Simulation summary

Crystal	Symmetry	System	Functional	Remark	Result
monoclinic HfO2	-	Hf-site Si adjacent to Hf-site Nb (Si_Hf–Nb_Hf), in its lowest form at each charge	HSE06	not checked against measurements	lowest principal value of the elastic dipole (positive if it expands the crystal) (charge +1, Fermi level at the valence band top) -21.2 eV; middle principal value of the elastic dipole (positive if it expands the crystal) (charge +1, Fermi level at the valence band top) -3.9 eV; highest principal value of the elastic dipole (positive if it expands the crystal) (charge +1, Fermi level at the valence band top) -0.3 eV
monoclinic ZrO2	-	Zr-site vanadium, in its lowest form at each charge	DD-r2SCAN	the supercell may bias an open shell's anisotropy; not checked against measurements	lowest principal value of the elastic dipole (positive if it expands the crystal) (charge -1, Fermi level at the valence band top) -7.7 eV; middle principal value of the elastic dipole (positive if it expands the crystal) (charge -1, Fermi level at the valence band top) -5.4 eV; highest principal value of the elastic dipole (positive if it expands the crystal) (charge -1, Fermi level at the valence band top) -0.7 eV
4H-SiC	-	Si-site Mg adjacent to Si-site B (Mg_Si–B_Si), in its lowest form at each charge	DD-r2SCAN	not checked against measurements	lowest principal value of the elastic dipole (positive if it expands the crystal) (charge -2, Fermi level at the valence band top) -2.0 eV; middle principal value of the elastic dipole (positive if it expands the crystal) (charge -2, Fermi level at the valence band top) 0.5 eV; highest principal value of the elastic dipole (positive if it expands the crystal) (charge -2, Fermi level at the valence band top) 8.5 eV
Al1 N1	-	interstitial H atom adjacent to Al-site Be (H_i–Be_Al), in its lowest form at each charge	r2SCAN	not checked against measurements	lowest principal value of the elastic dipole (positive if it expands the crystal) (charge 0) -3.4 eV; middle principal value of the elastic dipole (positive if it expands the crystal) (charge 0) -3.4 eV; highest principal value of the elastic dipole (positive if it expands the crystal) (charge 0) 5.8 eV
α-Al2O3	-	interstitial Cu atom adjacent to Al-site Ca (Cu_i–Ca_Al), in its lowest form at each charge	r2SCAN	not checked against measurements	lowest principal value of the elastic dipole (positive if it expands the crystal) (charge 0) 31.3 eV; middle principal value of the elastic dipole (positive if it expands the crystal) (charge 0) 38.1 eV; highest principal value of the elastic dipole (positive if it expands the crystal) (charge 0) 38.1 eV
beta-Ga2O3	No. 12	O-site S adjacent to Ga-site Fe (S_O–Fe_Ga), in its lowest form at each charge	DD-r2SCAN	the supercell may bias an open shell's anisotropy; not checked against measurements	lowest principal value of the elastic dipole (positive if it expands the crystal) (charge 0) 12.6 eV; middle principal value of the elastic dipole (positive if it expands the crystal) (charge 0) 15.3 eV; highest principal value of the elastic dipole (positive if it expands the crystal) (charge 0) 21.2 eV
HfZrO4	Pc	C on O's site next to Sr on Hf's site, an ordered alloy, in its lowest form at each charge	HSE06	the supercell may bias an open shell's anisotropy; not checked against measurements	lowest principal value of the elastic dipole (positive if it expands the crystal) (charge -1, Fermi level at the valence band top) 15.9 eV; middle principal value of the elastic dipole (positive if it expands the crystal) (charge -1, Fermi level at the valence band top) 23.2 eV; highest principal value of the elastic dipole (positive if it expands the crystal) (charge -1, Fermi level at the valence band top) 29.1 eV
Ga1 N1	-	N interstitial adjacent to Ga-site Sn (N_i–Sn_Ga), in its lowest form at each charge	r2SCAN	the pair may not be bound; not checked against measurements	lowest principal value of the elastic dipole (positive if it expands the crystal) (charge +1, Fermi level at the valence band top) 15.9 eV; middle principal value of the elastic dipole (positive if it expands the crystal) (charge +1, Fermi level at the valence band top) 21.7 eV; highest principal value of the elastic dipole (positive if it expands the crystal) (charge +1, Fermi level at the valence band top) 33.0 eV
Ga1 P1	-	P-site Sn (Sn_P), in its lowest form at each charge	HSE06	the spin is unsure; not checked against measurements	lowest principal value of the elastic dipole (positive if it expands the crystal) (charge +1, Fermi level at the valence band top) 7.0 eV; middle principal value of the elastic dipole (positive if it expands the crystal) (charge +1, Fermi level at the valence band top) 7.0 eV; highest principal value of the elastic dipole (positive if it expands the crystal) (charge +1, Fermi level at the valence band top) 13.9 eV